## gaseous W(CO)(NO)⁻, singlet, anion of: carbonyl(nitrosyl)tungsten
r²SCAN-D4//ωB97X-D3(BJ) results
electronic energy of the triplet relative to the singlet: 0.35 eV

## gaseous HfCp2Cl⁻, singlet, anion of: chlorobis(cyclopentadienyl)hafnium
ωB97M-V//ωB97X-D3(BJ) results
electronic energy of the triplet relative to the singlet: 0.24 eV

## gaseous TaH2F2⁻, singlet, anion of: difluorodihydridotantalum
PBE0-D3(BJ)//ωB97X-D3(BJ) results
remark: a ground state's spin is unsure
electronic energy of the triplet relative to the singlet: 0.06 eV

## gaseous WSF2, name: difluorosulfidotungsten
B2GP-PLYP-D3(BJ)//ωB97X-D3(BJ) results
electronic energy of the triplet relative to the singlet: 0.36 eV

## gaseous PtCl3⁻, singlet, anion of: platinum trichloride
r²SCAN-D4//ωB97X-D3(BJ) results
electronic energy of the triplet relative to the singlet: 0.29 eV

## gaseous Se(NMe2)⁺, singlet, cation of: (dimethylamido)selenium
B2GP-PLYP-D3(BJ)//ωB97X-D3(BJ) results
electronic energy of the triplet relative to the singlet: 0.53 eV

## gaseous Ir(NH2)2⁻, singlet, anion of: diamidoiridium
r²SCAN-D4//ωB97X-D3(BJ) results
electronic energy of the triplet relative to the singlet: 0.40 eV

## gaseous PtO(OH)⁺, singlet, cation of: hydroxooxoplatinum
r²SCAN-D4//ωB97X-D3(BJ) results
remark: the triplet is spin-contaminated, so the true gap may differ much
electronic energy of the triplet relative to the singlet: 0.47 eV

## gaseous Si(SiH3)2, name: bis(silyl)silicon
ωB97M-V//ωB97X-D3(BJ) results
electronic energy of the triplet relative to the singlet: 0.57 eV

## gaseous MoClBr4⁺, singlet, cation of: tetrabromochloromolybdenum
r²SCAN-D4//ωB97X-D3(BJ) results
remark: a ground state's spin is unsure
electronic energy of the triplet relative to the singlet: 0.50 eV

## gaseous HfH⁺, singlet, cation of: hafnium monohydride
B2GP-PLYP-D3(BJ)//ωB97X-D3(BJ) results
electronic energy of the triplet relative to the singlet: 0.14 eV

## gaseous Ir(dmae), name: (2-dimethylaminoethoxo)iridium
PBE0-D3(BJ)//ωB97X-D3(BJ) results
electronic energy of the triplet relative to the singlet: 0.25 eV

## gaseous LaMe2⁻, singlet, anion of: dimethyllanthanum
ωB97M-V//ωB97X-D3(BJ) results
electronic energy of the triplet relative to the singlet: 0.53 eV

## gaseous WF2(OH)⁺, singlet, cation of: difluoro(hydroxo)tungsten
PBE0-D3(BJ)//ωB97X-D3(BJ) results
remark: a ground state's spin is unsure
electronic energy of the triplet relative to the singlet: -0.03 eV

## gaseous TiHCl2⁺, singlet, cation of: dichlorohydridotitanium
r²SCAN-D4//ωB97X-D3(BJ) results
remark: a ground state's spin is unsure
electronic energy of the triplet relative to the singlet: 0.70 eV

## gaseous MoCp2F2, name: bis(cyclopentadienyl)difluoromolybdenum
B2GP-PLYP-D3(BJ)//ωB97X-D3(BJ) results
electronic energy of the triplet relative to the singlet: 0.67 eV

## gaseous VI4⁺, singlet, cation of: vanadium tetraiodide
ωB97M-V//ωB97X-D3(BJ) results
electronic energy of the triplet relative to the singlet: 0.36 eV

## gaseous RuI(CO)2⁺, singlet, cation of: dicarbonyliodoruthenium
B2GP-PLYP-D3(BJ)//ωB97X-D3(BJ) results
electronic energy of the triplet relative to the singlet: 0.50 eV

## gaseous Pd(acac)⁺, singlet, cation of: (acetylacetonato)palladium
ωB97M-V//ωB97X-D3(BJ) results
electronic energy of the triplet relative to the singlet: 0.20 eV

## gaseous La(iPrCp)2⁻, singlet, anion of: bis(isopropylcyclopentadienyl)lanthanum
PBE0-D3(BJ)//ωB97X-D3(BJ) results
remark: a ground state's spin is unsure
electronic energy of the triplet relative to the singlet: 0.03 eV

## gaseous Sc(NH2)2⁻, singlet, anion of: diamidoscandium
ωB97M-V//ωB97X-D3(BJ) results
electronic energy of the triplet relative to the singlet: 0.69 eV

## gaseous WOS, name: oxosulfidotungsten
ωB97M-V//ωB97X-D3(BJ) results
remark: a ground state's spin is unsure; spin-contaminated
electronic energy of the triplet relative to the singlet: 0.03 eV

## gaseous RuI4, name: ruthenium tetraiodide
r²SCAN-D4//ωB97X-D3(BJ) results
electronic energy of the triplet relative to the singlet: 0.28 eV
electronic energy of the quintet relative to the singlet: 0.18 eV

## gaseous Ta(NEt2)3, name: tris(diethylamido)tantalum
PBE0-D3(BJ)//ωB97X-D3(BJ) results
electronic energy of the triplet relative to the singlet: 0.13 eV